Simulation summary

Formula & System & Theory & Remark & Homogeneous-switching coercive field from the path's steepest slope, forward [MV/cm] & Intrinsic coercive field from the maximum slope of the switching path, backward [MV/cm] \\
\hline
La/F co-substituted polar orthorhombic HfO$_{2}$, La at 3.12% of the cation sublattice and F at 1.56% of the anion sublattice & stress-free, one quasi-random Hf31LaO63F cell, uniform polarization reversal through the tetragonal structure & r2SCAN+rVV10 & this method missed its lab check; the tetragonal structure is distorted; real films switch at far lower fields & 21.3 & 19.2 \\
vacancy-compensated Sr-doped Pca2₁ ZrO$_{2}$, Sr on 6.25% of cation sites and vacancies on 3.12% of O sites & stress-free, one quasi-random Zr30Sr2O62 cell, uniform polarization reversal with oxygen crossing the cation planes, through Pbcm & LDA & the same calculation in r2SCAN+rVV10 missed its lab check; real films switch at far lower fields & 15.9 & 15.9 \\
orthorhombic Pca2_1 ZrO$_{2}$ with La and Al on 3.12% and 3.12% of the cation sites and compensating V_O on 1.56% of the O sites & stress-free, one quasi-random Zr30LaAlO63 cell, uniform polarization reversal with oxygen crossing the cation planes, through Pbcm & r²SCAN & the same calculation in r2SCAN+rVV10 missed its lab check; real films switch at far lower fields & 16.4 & 13.3 \\
polar orthorhombic (Pca21) ZrO2 with Lu on 3.12% of the cation sites and Ta on 3.12% of the cation sites & stress-free, one quasi-random Zr30LuTaO64 cell, uniform polarization reversal with the polar and spacer layers swapping roles & r²SCAN & the same calculation in r2SCAN+rVV10 missed its lab check; another path to the same state is lower; real films switch at far lower fields & 12.3 & 12.5 \\
scandium-doped wurtzite AlN (8.33% of cation sites) & (0001) film at +2% biaxial strain, one quasi-random Al44Sc4N48 cell, uniform polarization reversal through the layered hexagonal structure & PBEsol & the same calculation in r2SCAN+rVV10 missed its lab check; real films switch at far lower fields & 21.8 & 21.9 \\
Pca21-phase HfO$_{2}$ with tin on 3.12% of its cation sites and charge-uncompensated vacancies on 1.56% of its O sites & stress-free, one quasi-random Hf31SnO63 cell, uniform polarization reversal through the tetragonal structure & LDA & the same calculation in r2SCAN+rVV10 missed its lab check; real films switch at far lower fields & 15.4 & 12.2 \\
vacancy-compensated Mg-doped Pca2₁ Hf$_{0.5}$Zr$_{0.5}$O$_{2}$, Mg on 3.12% of cation sites and vacancies on 1.56% of O sites & (111) film at +1% biaxial strain, one quasi-random Zr16Hf15MgO63 cell, uniform polarization reversal with the polar and spacer layers swapping roles & PBEsol & the same calculation in r2SCAN+rVV10 missed its lab check; another path to the same state is lower; real films switch at far lower fields & 11.8 & 10.2 \\
vacancy-compensated Mg-doped Pca2₁ Hf$_{0.5}$Zr$_{0.5}$O$_{2}$, Mg on 6.25% of cation sites and vacancies on 3.12% of O sites & stress-free, one quasi-random Hf15Zr15Mg2O62 cell, uniform polarization reversal through the tetragonal structure & r2SCAN+rVV10 & this method missed its lab check; the tetragonal structure is distorted; real films switch at far lower fields & 10.2 & 8.9 \\
wurtzite AlN with Y on 8.33% of the cation sites & stress-free, one quasi-random Al44Y4N48 cell, uniform polarization reversal through the layered hexagonal structure & r2SCAN+rVV10 & this method missed its lab check; real films switch at far lower fields & 28.8 & 28.7 \\
polar orthorhombic (Pca21) Hf0.5Zr0.5O2 with Ca on 6.25% of the cation sites and W on 6.25% of the cation sites & stress-free, one quasi-random Hf14Zr14Ca2W2O64 cell, uniform polarization reversal through the tetragonal structure & r²SCAN & the same calculation in r2SCAN+rVV10 missed its lab check; real films switch at far lower fields & 7.3 & 7.0 \\
indium-doped wurtzite GaN (8.33% of cation sites) & stress-free, one quasi-random Ga44In4N48 cell, uniform polarization reversal through the layered hexagonal structure & LDA & the same calculation in r2SCAN+rVV10 missed its lab check; real films switch at far lower fields & 39.9 & 39.9 \\
ZrO$_{2}$:Si (Pca2₁, Si on 3.12% of cation sites) & stress-free, one quasi-random Zr31SiO64 cell, uniform polarization reversal with oxygen crossing the cation planes, through Pbcm & r2SCAN+rVV10 & this method missed its lab check; real films switch at far lower fields & 17.0 & 17.0 \\
polar orthorhombic (Pca21) Hf0.5Zr0.5O2 with Ce on 6.25% of the cation sites & (001) film at +1% biaxial strain, one quasi-random Hf15Zr15Ce2O64 cell, uniform polarization reversal through the tetragonal structure & PBEsol & the same calculation in r2SCAN+rVV10 missed its lab check; the tetragonal structure is no minimum here, so the path may pass by others; real films switch at far lower fields & 11.2 & 11.1 \\
wurtzite AlN co-doped with Ca (12.5% of cation sites) and Hf (12.5% of cation sites) & stress-free, one quasi-random Al36Ca6Hf6N48 cell, uniform polarization reversal through the layered hexagonal structure & LDA & the same calculation in r2SCAN+rVV10 missed its lab check; real films switch at far lower fields & 16.8 & 15.4 \\
polar orthorhombic (Pca21) ZrO$_{2}$ with Ga on 6.25% of the cation sites and Nb on 6.25% of the cation sites & stress-free, one quasi-random Zr28Ga2Nb2O64 cell, uniform polarization reversal through the tetragonal structure & r2SCAN+rVV10 & this method missed its lab check; real films switch at far lower fields & 5.3 & 6.0 \\
polar Pca2₁ orthorhombic Hf$_{0.25}$Zr$_{0.75}$O$_{2}$ & stress-free, one quasi-random Zr24Hf8O64 cell, uniform polarization reversal with oxygen crossing the cation planes, through Pbcm & PBEsol & the same calculation in r2SCAN+rVV10 missed its lab check; real films switch at far lower fields & 15.3 & 15.3 \\
polar Pca2₁ orthorhombic Hf$_{0.5}$Zr$_{0.5}$O$_{2}$ & (111) film at +1% biaxial strain, one quasi-random Hf16Zr16O64 cell, uniform polarization reversal through the tetragonal structure & r2SCAN+rVV10 & this method missed its lab check; real films switch at far lower fields & 14.1 & 14.0 \\
vacancy-compensated Zn-doped Pca2₁ Hf$_{0.5}$Zr$_{0.5}$O$_{2}$, Zn on 6.25% of cation sites and vacancies on 3.12% of O sites & stress-free, one quasi-random Hf15Zr15Zn2O62 cell, uniform polarization reversal through the tetragonal structure & LDA & the same calculation in r2SCAN+rVV10 missed its lab check; real films switch at far lower fields & 9.4 & 7.1 \\
Hf$_{0.5}$Zr$_{0.5}$O$_{2}$:Ce (Pca2₁, Ce on 6.25% of cation sites) & stress-free, one quasi-random Hf15Zr15Ce2O64 cell, uniform polarization reversal with oxygen crossing the cation planes, through Pbcm & r2SCAN+rVV10 & this method missed its lab check; real films switch at far lower fields & 15.1 & 15.1 \\
Sc-doped wurtzite GaN (50% of cations replaced), dopants in full columns along [0001] & stress-free, Ga24Sc24N48 cell, uniform polarization reversal through the layered hexagonal structure & r²SCAN & the same calculation in r2SCAN+rVV10 missed its lab check; real films switch at far lower fields & 11.9 & 12.0 \\
polar orthorhombic (Pca21) HfO2 with C on 3.12% of the cation sites & stress-free, one quasi-random Hf31CO64 cell, uniform polarization reversal with oxygen crossing the cation planes, through Pbcm & PBEsol & the same calculation in r2SCAN+rVV10 missed its lab check; real films switch at far lower fields & 27.0 & 33.6 \\
Pca21-phase ZrO$_{2}$ with tin on 3.12% of its cation sites and charge-uncompensated vacancies on 1.56% of its O sites & stress-free, one quasi-random Zr31SnO63 cell, uniform polarization reversal with oxygen crossing the cation planes, through Pbcm & r²SCAN & the same calculation in r2SCAN+rVV10 missed its lab check; real films switch at far lower fields & 13.5 & 13.5 \\
vacancy-compensated Yb-doped Pca2₁ HfO$_{2}$, Yb on 12.5% of cation sites and vacancies on 3.12% of O sites & stress-free, one quasi-random Hf28Yb4O62 cell, uniform polarization reversal with oxygen crossing the cation planes, through Pbcm & r2SCAN+rVV10 & this method missed its lab check; real films switch at far lower fields & 24.4 & 32.3 \\
wurtzite Al0.67Sc0.33N with La on 4.17% of the cation sites & stress-free, one quasi-random Al30Sc16La2N48 cell, uniform polarization reversal through the layered hexagonal structure & PBEsol & the same calculation in r2SCAN+rVV10 missed its lab check; real films switch at far lower fields & 11.4 & 12.6 \\
wurtzite AlN with Ca on 8.33% of the cation sites and Si on 8.33% of the cation sites & (0001) film at -1% biaxial strain, one quasi-random Al40Ca4Si4N48 cell, uniform polarization reversal through the layered hexagonal structure & r2SCAN+rVV10 & this method missed its lab check; real films switch at far lower fields & 44.8 & 45.7 \\
indium-doped wurtzite GaN (33.3% of cation sites) & (0001) film at -1% biaxial strain, one quasi-random Ga32In16N48 cell, uniform polarization reversal through the layered hexagonal structure & r2SCAN+rVV10 & this method missed its lab check; real films switch at far lower fields & 45.1 & 45.3 \\
HfO$_{2}$:Ti (Pca2₁, Ti on 6.25% of cation sites) & (111) film at +3% biaxial strain, one quasi-random Hf30Ti2O64 cell, uniform polarization reversal with oxygen crossing the cation planes, through Pbcm & LDA & the same calculation in r2SCAN+rVV10 missed its lab check; real films switch at far lower fields & 17.7 & 18.7 \\
vacancy-compensated Ca-doped Pca2₁ HfO$_{2}$, Ca on 3.12% of cation sites and vacancies on 1.56% of O sites & (111) film at +3% biaxial strain, one quasi-random Hf31CaO63 cell, uniform polarization reversal with oxygen crossing the cation planes, through Pbcm & LDA & the same calculation in r2SCAN+rVV10 missed its lab check; real films switch at far lower fields & 20.4 & 19.8 \\
polar Pca2₁ orthorhombic HfO$_{2}$ & (111) film at +3% biaxial strain, uniform polarization reversal with the polar and spacer layers swapping roles & LDA & the same calculation in r2SCAN+rVV10 missed its lab check; real films switch at far lower fields & 16.8 & 16.8 \\
lanthanum-doped wurtzite Ga$_{0.75}$Sc$_{0.25}$N (16.7% of cation sites) & stress-free, one quasi-random Ga28Sc12La8N48 cell, uniform polarization reversal through the layered hexagonal structure & PBEsol & the same calculation in r2SCAN+rVV10 missed its lab check; real films switch at far lower fields & 17.9 & 20.0 \\
wurtzite AlN with Mg on 16.7% of the cation sites and Hf on 16.7% of the cation sites & stress-free, one quasi-random Al32Mg8Hf8N48 cell, uniform polarization reversal through the layered hexagonal structure & r²SCAN & the same calculation in r2SCAN+rVV10 missed its lab check; real films switch at far lower fields & 15.9 & 15.6 \\
polar orthorhombic (Pca21) ZrO$_{2}$ with Y on 3.12% of the cation sites and Nb on 3.12% of the cation sites & stress-free, one quasi-random Zr30YNbO64 cell, uniform polarization reversal through the tetragonal structure & PBEsol & the same calculation in r2SCAN+rVV10 missed its lab check; real films switch at far lower fields & 9.9 & 10.0 \\